Q: What does HSEsol give for neutral tin on the copper site in Sn₄In₂CuAu (space group P3m1, no. 156) (32-atom supercell)?
A: The density of electronic states g(E) within roughly 0.4 eV on either side of the Fermi level is 0.361 states/eV per atom.